{"formula": "extra hydrogen atom in an interstitial position near the boundary between Al2O3 (amorphous) and WSe2 (monolayer)", "case": "interface 2, 0.4 Å deep in monolayer WSe2, binds 1 O when in charge state +1 and 1 Al when in charge state -1", "xc": "HSE06+D3(BJ)", "remark": "one site in one model; includes a wider rearrangement of the stack; not converged with the cell's size; its depth differs with its charge; this method missed its lab check", "+1/-1 transition energy above the valence-band top of single-layer WSe2 [eV]": 1.27, "(+1/-1) CTL below the CBM of monolayer WSe2 [eV]": 0.48, "(+1/-1) charge transition level above the a-Al2O3 VBM [eV]": 3.47, "depth of the (+1/-1) defect level below the conduction band edge of amorphous Al2O3 [eV]": 1.97}